formula, case, theory, remark, result
bilayer of WSSe (S-W-Se from the bottom) on MoSSe (S-Mo-Se from the bottom) sliding from AbA BaB to AbA CbC stacking, "stacking notation starts at the bottom, capitals mark anions, common in-plane lattice imposed on the layers", r²SCAN+rVV10, not checked against measurements, switchable 2D polarization (half the absolute change in out-of-plane dipole moment per unit area) 0.071 pC/m; interlayer adhesion energy in AbA BaB stacking 21.80 meV/Å^2; activation barrier E_a for lateral sliding from the AbA BaB stacking order 22.90 meV per unit cell; sliding barrier per area (initial stacking AbA BaB) 2.525 meV/Å^2; sliding barrier height (initial stacking AbA CbC) 4.49 meV per unit cell; interlayer τ_max (sliding from AbA BaB) 548 MPa
polar orthorhombic (space group No. 29) HfO₂ co-substituted with Al (12.5% of cation sites) and Ce (6.25% of cation sites) plus compensating O-site vacancies (3.12% of O sites), "σ = 0, Hf₂₆Al₄Ce₂O₆₂ SQS (one configuration), monodomain, direction 1 = longest axis, direction 3 = +P defined from the fluorite structure", DFT-PBEsol, not checked against measurements, "piezoelectric strain coefficient d33,f of a laterally clamped film, along c -7.70 pm/V"
single gas-phase pair of neutral Se and Te atoms, "pair energy minus the sum of the isolated-atom energies, lowest state found", scalar-relativistic Hartree-Fock, not checked against measurements, two-body interaction energy at 0.7 Å separation 881.6 eV; two-body interaction energy at 0.8 Å separation 538.3 eV; two-body interaction energy at 0.9 Å separation 331.6 eV; two-body interaction energy at 1 Å separation 210.6 eV; two-body interaction energy at 1.1 Å separation 138.1 eV; two-body interaction energy at 1.2 Å separation 92.50 eV
"SiI* + H* → HI* + Si* on CoSi (100), mixed Co–Si terminated surface", -, r²SCAN+rVV10//rev-vdW-DF2, the same calculation in rev-vdW-DF2 missed its lab check; the saddle is mainly another motion than the bond's breaking; the slab's lower magnetic state isn't used; the top lies below the separated reactants or products, energy barrier measured from the isolated adsorbed reactants 1.20 eV
SnO₂ (rutile), "stress-free, space group P42/mnm, the ideal rutile cell's axes a ≤ b", DFT-PBEsol, "the same calculation in r2SCAN+rVV10 missed its lab check; the gap is narrow, which makes responses unsure", ratio of the soft-mode dielectric strength to the ionic permittivity along a 0.67; soft-mode fraction of the ionic dielectric constant along b 0.67; soft-mode fraction of the ionic dielectric constant along c 1
germanium, "Ge vacancy, at the measured lattice, charge -2, spin 1, about C3v symmetry, nucleus: Ge with 4 Ge at 2.45 to 2.51 Å, 2.51 Å from the atom with the most spin, mean of 6 alike", DFT-HSE06, "the ground state is unsure; probably depends on the cell's size; sensitive to the k-mesh; rough, as it's sensitive to the k-mesh; the isotropic part lacks core polarization", ⁷³Ge principal hyperfine coupling constant of smallest magnitude -5.51 MHz; germanium-73 hyperfine tensor eigenvalue with the middle absolute value -5.92 MHz; ⁷³Ge A-tensor eigenvalue of largest magnitude -10.3 MHz
the aqueous cleavage of the Hf-N bond of Hf(OH)3-NHHf(OH)3 (a cluster model of the oxidised surface of a nitride of Hf) by OH⁻, "3 further explicit waters, etchant at 1 mol/L, hydrolysis", ωB97M-V/SMD//B3LYP-D4, "this method missed its lab check; the change with temperature is unreliable; the metal has fewer neighbors than in many solids, so may react far more easily than its film; the metal may hold too few waters; ωB97M-V's barriers on metals are below measured ones; forms with a further bridge, which can be much lower, were left out", activation free energy at 80 °C (largest rise from the reactants or any earlier minimum) 47.2 kJ mol⁻¹; log10 of the reaction rate per bond in 1/s from the Eyring equation at 80 °C with 1 M etchant 5.9
amorphous SiO₂ with a surface OH density of 4.1 nm⁻², "band of the torsion of OH bonded to Si (mixed with the motion of the slab's own bonds; one mode per cell) at the reacting site after the step O-H* + SiMe3Cl → O-SiMe3* + HCl, cell covering 1.5 square nanometres", r²SCAN+rVV10, "such values missed their lab check in r2SCAN+rVV10; one small patch, and a learned potential made the glass; the product may have lower forms; less sure, as it couples to atoms that were held", harm. freq. 753 1/cm
4H-silicon carbide, "O at the C position adjacent to the C vacancy, 4H polytype, charge -1, spin 1/2, on the hexagonal site of C and the quasi-cubic site of C, about Cs symmetry, nucleus: Si with 3 C at 1.89 to 1.94 Å and 1 Si at 2.30 Å, 2.3 Å from the atom with the most spin", DD-PBE0 on HSE06 geometries, -, N↑ − N↓ in the atom's Voronoi cell 0.016 electrons
"ferroelectric orthorhombic phase of ZrO₂ with 12.5% Ge on cation sites, the dopants in a cluster of adjacent sites", "Zr₂₈Ge₄O₆₄ cell at zero stress, coherent polarization reversal via the tetragonal structure", r²SCAN+rVV10, not checked against measurements, "switching barrier E_b 24.5 meV per formula unit; ΔE(reversed − initial), same dopant site occupancy -0.1 meV per formula unit; spontaneous polarisation along c, taken as half the switched charge 36.8 μC cm⁻²"
amorphous phase of InGaZnO₄ (3 K/ps quench), "O atom (bonded to 2 In and 1 Ga at 1.81 to 2.15 Å), undefected host, quenched structure no. 2", r²SCAN with semicore states, such values missed their lab check; a learned potential made the glass, electric quadrupole coupling constant C_Q of the O-17 nucleus 5.82 MHz
"vacancy-compensated Ga-doped Pca2₁ Hf₀.₅Zr₀.₅O₂, Ga on 6.25% of cation sites and vacancies on 1.56% of O sites", "film orientation (111), -1% biaxial strain, Hf₁₅Zr₁₅Ga₂O₆₃ simulation cell, one quasi-random structure", r²SCAN+rVV10, not checked against measurements, "ε_r^S (static, mean) 25.1; out-of-plane static dielectric constant at fixed strain 26.8; ε_∞ (mean) 4.84; static dielectric tensor component ε_11 at fixed strain, with 1 along the long axis a 19.8; clamped static relative permittivity along b 24.9; static dielectric constant parallel to the polarization axis c at constant strain 30.6"